With r²SCAN+U shifted to the HSE06 gap, we obtain for NiRhRuO6 (space group P-31c) a calculated blueshift of the absorption onset from the bandgap of 0.15 eV, an E_onset (direct absorption, α = 10/μm) of 0.96 eV, an absorption coefficient at 589 nm from direct transitions of 23 per μm and an ideal solar conversion efficiency of a 0.5 micron thick PV cell without phonon-assisted absorption of 22.6 %.
Calculations on monoclinic PuNaCl5 (space group C2/c, No. 15) with r²SCAN+rVV10 shifted to the HSE06 gap yield a calculated blueshift of the absorption onset from the bandgap of 0.36 eV, an E_onset (direct absorption, α = 10/μm) of 3.10 eV, an absorption coefficient at 589 nm from direct transitions of 0.00 per μm and an ideal solar conversion efficiency of a 0.5 micron thick PV cell without phonon-assisted absorption of 9.9 %.
With r²SCAN+rVV10 shifted to the HSE06 gap, we obtain for orthorhombic Na2AsTe2 (space group P212121, No. 19) a calculated blueshift of the absorption onset from the bandgap of 0.04 eV, an E_onset (direct absorption, α = 10/μm) of 2.12 eV, an absorption coefficient at 589 nm from direct transitions of 9.8 per μm and an ideal solar conversion efficiency of a 0.5 micron thick PV cell without phonon-assisted absorption of 27.0 %.
Calculations on TbTmCu2O2Se2 (space group P4mm) with r²SCAN shifted to the HSE06 gap (remark: 4f levels left out) yield a calculated blueshift of the absorption onset from the bandgap of 0.05 eV, an E_onset (direct absorption, α = 10/μm) of 3.52 eV, an absorption coefficient at 589 nm from direct transitions of 0.00 per μm and an ideal solar conversion efficiency of a 0.5 micron thick PV cell without phonon-assisted absorption of 13.6 %.
With r²SCAN+rVV10 shifted to the HSE06 gap, we obtain for CsKNbSeS2 (space group P-1) a calculated blueshift of the absorption onset from the bandgap of 0.23 eV, an E_onset (direct absorption, α = 10/μm) of 3.53 eV, an absorption coefficient at 589 nm from direct transitions of 2.2 per μm and an ideal solar conversion efficiency of a 0.5 micron thick PV cell without phonon-assisted absorption of 16.0 %.
Calculations on tetragonal RbCsGeCl4 (space group I4mm, No. 107) with r²SCAN+rVV10 shifted to the HSE06 gap yield a calculated blueshift of the absorption onset from the bandgap of 0.00 eV, an E_onset (direct absorption, α = 10/μm) of 2.24 eV, an absorption coefficient at 589 nm from direct transitions of 0.00 per μm and an ideal solar conversion efficiency of a 0.5 micron thick PV cell without phonon-assisted absorption of 19.5 %.
With r²SCAN+rVV10 shifted to the HSE06 gap, we obtain for rhombohedral AgK2Fr3Sb2 (space group R-3m, No. 166) a calculated blueshift of the absorption onset from the bandgap of 0.39 eV, an E_onset (direct absorption, α = 10/μm) of 2.13 eV, an absorption coefficient at 589 nm from direct transitions of 9.0 per μm and an ideal solar conversion efficiency of a 0.5 micron thick PV cell without phonon-assisted absorption of 20.2 %.
Calculations on Li2MnIrO6 (space group C2) with r²SCAN+U shifted to the HSE06 gap yield a calculated blueshift of the absorption onset from the bandgap of 0.14 eV, an E_onset (direct absorption, α = 10/μm) of 2.58 eV, an absorption coefficient at 589 nm from direct transitions of 7.3 per μm and an ideal solar conversion efficiency of a 0.5 micron thick PV cell without phonon-assisted absorption of 20.9 %.
With r²SCAN shifted to the HSE06 gap, we obtain for hexagonal Zn3LaN3 (space group P63/mmc, No. 194) a calculated blueshift of the absorption onset from the bandgap of 0.03 eV, an E_onset (direct absorption, α = 10/μm) of 3.20 eV, an absorption coefficient at 589 nm from direct transitions of 2.6 per μm and an ideal solar conversion efficiency of a 0.5 micron thick PV cell without phonon-assisted absorption of 23.2 %.
With r²SCAN+rVV10 shifted to the HSE06 gap, we obtain for monoclinic YSmRb2Te4 (space group P2/m, No. 10) (remark: 4f levels left out) a calculated blueshift of the absorption onset from the bandgap of 0.82 eV, an E_onset (direct absorption, α = 10/μm) of 2.87 eV, an absorption coefficient at 589 nm from direct transitions of 0.052 per μm and an ideal solar conversion efficiency of a 0.5 micron thick PV cell without phonon-assisted absorption of 7.1 %.
Calculations on orthorhombic NiFr2Po2 (space group Immm, No. 71) with r²SCAN shifted to the HSE06 gap with spin–orbit coupling yield a calculated blueshift of the absorption onset from the bandgap of 0.43 eV and an E_onset (direct absorption, α = 10/μm) of 1.64 eV.
With r²SCAN shifted to the HSE06 gap, we obtain for Cs3Pt2O4 (space group Cmcm) a calculated blueshift of the absorption onset from the bandgap of 0.01 eV, an E_onset (direct absorption, α = 10/μm) of 1.14 eV, an absorption coefficient at 589 nm from direct transitions of 1.8 per μm and an ideal solar conversion efficiency of a 0.5 micron thick PV cell without phonon-assisted absorption of 30.0 %.
With r²SCAN shifted to the HSE06 gap, we obtain for Sr3Ac2UN6 (space group C2/m) a calculated blueshift of the absorption onset from the bandgap of 0.40 eV, an E_onset (direct absorption, α = 10/μm) of 2.69 eV, an absorption coefficient at 589 nm from direct transitions of 0.079 per μm and an ideal solar conversion efficiency of a 0.5 micron thick PV cell without phonon-assisted absorption of 13.9 %.
With r²SCAN+rVV10 shifted to the HSE06 gap, we obtain for Cs2RhBr5 (space group I4mm) a calculated blueshift of the absorption onset from the bandgap of 0.10 eV, an E_onset (direct absorption, α = 10/μm) of 3.27 eV, an absorption coefficient at 589 nm from direct transitions of 0.71 per μm and an ideal solar conversion efficiency of a 0.5 micron thick PV cell without phonon-assisted absorption of 16.4 %.
Calculations on monoclinic C11H9N5O8 (space group Cc, No. 9) with r²SCAN+rVV10 shifted to the HSE06 gap yield a calculated blueshift of the absorption onset from the bandgap of 0.02 eV, an E_onset (direct absorption, α = 10/μm) of 3.30 eV, an absorption coefficient at 589 nm from direct transitions of 0.00 per μm and an ideal solar conversion efficiency of a 0.5 micron thick PV cell without phonon-assisted absorption of 8.9 %.
With r²SCAN+rVV10 shifted to the HSE06 gap, we obtain for orthorhombic Au2SrSiTe4 (space group I222, No. 23) a calculated blueshift of the absorption onset from the bandgap of 1.15 eV, an E_onset (direct absorption, α = 10/μm) of 2.25 eV, an absorption coefficient at 589 nm from direct transitions of 6.7 per μm and an ideal solar conversion efficiency of a 0.5 micron thick PV cell without phonon-assisted absorption of 6.3 %.